Calculated properties

With r²SCAN, we obtain for Hf2MoTl in P4/mmm, No. 123 a calculated density of 13.56 g/cc, a signed distance to the hull of all other phases (positive above) of -49 meV/atom, an E_coh of 5.27 eV atom⁻¹ and an electronic density of states at the Fermi level N(EF) of 0.52 per eV per atom.
With r²SCAN, we obtain for Y8Ge5Se in I-4, No. 82 a calculated density of 5.58 g/cc, a signed distance to the hull of all other phases (positive above) of 59 meV/atom, an E_coh of 5.03 eV atom⁻¹ and an electronic density of states at the Fermi level N(EF) of 0.58 per eV per atom.
Calculations on Y4Se3 in Cmmm, No. 65 with r²SCAN yield a calculated density of 5.41 g/cc, a signed distance to the hull of all other phases (positive above) of 24 meV/atom, an E_coh of 5.15 eV atom⁻¹ and an electronic density of states at the Fermi level N(EF) of 0.51 per eV per atom.
With r²SCAN, we obtain for Li2Cu3Ge in R-3m a calculated density of 5.57 g/cc, a signed distance to the hull of all other phases (positive above) of 48 meV/atom, an E_coh of 3.29 eV atom⁻¹ and an electronic density of states at the Fermi level N(EF) of 0.35 per eV per atom.
With r²SCAN, we obtain for BaAs2O6 in P-31m a calculated density of 5.22 g/cc, a signed distance to the hull of all other phases (positive above) of -48 meV/atom and an E_coh of 4.67 eV atom⁻¹.
With r2SCAN+rVV10, we obtain for Sc2BiTe in Pbcm a calculated density of 6.71 g/cc, a signed distance to the hull of all other phases (positive above) of -16 meV/atom, an E_coh of 4.50 eV atom⁻¹ and an electronic density of states at the Fermi level N(EF) of 0.49 per eV per atom.
With r2SCAN+rVV10, we obtain for Mg2TaN2 in P-3m1, No. 164 a calculated density of 6.90 g/cc, a signed distance to the hull of all other phases (positive above) of 181 meV/atom, an E_coh of 5.27 eV atom⁻¹ and an electronic density of states at the Fermi level N(EF) of 0.29 per eV per atom.
Calculations on YSb3Te6 in R3m, No. 160 with optB86b-vdW yield a calculated density of 6.17 g/cc and a signed distance to the hull of all other phases (positive above) of 12 meV/atom.
With r2SCAN+rVV10, we obtain for CuGaBr4 in P-42c, No. 112 a calculated density of 4.49 g/cc, a signed distance to the hull of all other phases (positive above) of -27 meV/atom and an E_coh of 2.94 eV atom⁻¹.
With r²SCAN, we obtain for CdZn4S5 in I-4, No. 82 a calculated density of 4.31 g/cc, a signed distance to the hull of all other phases (positive above) of 7 meV/atom and an E_coh of 3.11 eV atom⁻¹.
Calculations on Li3Au13 in Im-3m with r²SCAN yield a calculated density of 16.07 g/cc, a signed distance to the hull of all other phases (positive above) of 3 meV/atom, an E_coh of 3.32 eV atom⁻¹ and an electronic density of states at the Fermi level N(EF) of 0.31 per eV per atom.
With r²SCAN, we obtain for TbNb2Fe9 in R-3m, No. 166 a calculated density of 8.37 g/cc, a signed distance to the hull of all other phases (positive above) of 4 meV/atom and an electronic density of states at the Fermi level N(EF) of 0.59 per eV per atom.
With r²SCAN, we obtain for ScNiIrSi3 in I4/mmm, No. 139 a calculated density of 7.02 g/cc, a signed distance to the hull of all other phases (positive above) of 37 meV/atom, an E_coh of 5.75 eV atom⁻¹ and an electronic density of states at the Fermi level N(EF) of 0.34 per eV per atom.
Calculations on K2BaSnTe4 in I-42m, No. 121 with r2SCAN+rVV10 yield a calculated density of 4.77 g/cc, a signed distance to the hull of all other phases (positive above) of 2 meV/atom and an E_coh of 3.35 eV atom⁻¹. In experiments on K2BaSnTe4 (cubic), the density is 4.745 g/cm³ (single crystal, calculated from X-ray cell).
With r2SCAN+rVV10, we obtain for GaGe2As in I-42d, No. 122 a calculated density of 5.25 g/cc, a signed distance to the hull of all other phases (positive above) of 174 meV/atom and an E_coh of 3.60 eV atom⁻¹.
Calculations on Ho2Ir2Si in Immm, No. 71 with r²SCAN yield a calculated density of 12.76 g/cc, a signed distance to the hull of all other phases (positive above) of 55 meV/atom and an electronic density of states at the Fermi level N(EF) of 0.66 per eV per atom.
With r²SCAN, we obtain for DyFe2B2 in Fddd, No. 70 a calculated density of 8.03 g/cc, a signed distance to the hull of all other phases (positive above) of 123 meV/atom and an electronic density of states at the Fermi level N(EF) of 0.29 per eV per atom.
With r²SCAN, we obtain for Sc3Zn3N in Fd-3m, No. 227 a calculated density of 5.31 g/cc, a signed distance to the hull of all other phases (positive above) of -3 meV/atom, an E_coh of 3.96 eV atom⁻¹ and an electronic density of states at the Fermi level N(EF) of 0.41 per eV per atom.
Calculations on LaPt5 in P6/mmm, No. 191 with r²SCAN yield a calculated density of 16.39 g/cc, a signed distance to the hull of all other phases (positive above) of -104 meV/atom and an electronic density of states at the Fermi level N(EF) of 0.67 per eV per atom.
With r²SCAN, we obtain for CeTiGe in I4/mmm, No. 139 a calculated density of 6.30 g/cc, a signed distance to the hull of all other phases (positive above) of -29 meV/atom, an E_coh of 4.90 eV atom⁻¹ and an electronic density of states at the Fermi level N(EF) of 0.45 per eV per atom.
Calculations on Ag2ZnSiTe4 in I-4, No. 82 with r²SCAN yield a calculated density of 5.69 g/cc, a signed distance to the hull of all other phases (positive above) of -7 meV/atom and an E_coh of 2.85 eV atom⁻¹.
Calculations on Th3SnC in Cmcm, No. 63 with r²SCAN yield a calculated density of 10.46 g/cc, a signed distance to the hull of all other phases (positive above) of 30 meV/atom, an E_coh of 6.23 eV atom⁻¹ and an electronic density of states at the Fermi level N(EF) of 0.74 per eV per atom.
Calculations on WC-type NbN with r²SCAN yield a calculated density of 8.17 g/cc, a signed distance to the hull of all other phases (positive above) of 7 meV/atom, an E_coh of 6.93 eV atom⁻¹ and an electronic density of states at the Fermi level N(EF) of 0.08 per eV per atom. Experiment gives NbN (NaCl type, Fm-3m) a density of 8.4 g/cm³. Experiment gives NbN (phase not stated) a cohesive energy of 347 kcal/mol.
With r²SCAN, we obtain for ReNi2 in Immm, No. 71 a calculated density of 14.28 g/cc, a signed distance to the hull of all other phases (positive above) of 61 meV/atom, an E_coh of 5.61 eV atom⁻¹ and an electronic density of states at the Fermi level N(EF) of 0.42 per eV per atom.